DFT results

Within AMSET without the carriers' screening of phonons (r2SCAN's bands fitted to HSE06's, with spin-orbit coupling), Ag3Cu8AuO6 in P-1 is found to have a Fröhlich scattering fraction for electrons in the impurity-free crystal at 600 K of 86 %, a best-to-worst-axis S²σ ratio at 600 K from AMSET, at the electron concentration that maximizes the best-axis S²σ of 1.6, an AMSET-calculated best-axis power factor (PF) at 600 K, maximized over electron concentration of 11.6 μW/(cm K²), an electron conductivity σn at 600 K (10¹⁹ electrons/cm³, AMSET) of 16 S/cm and an AMSET-calculated mobility at 600 K for an electron concentration of 10¹⁹ cm⁻³ of 10 cm²/Vs.
SnSO4 in Pnma was studied in r2SCAN, where its incompressibility equals 17 GPa.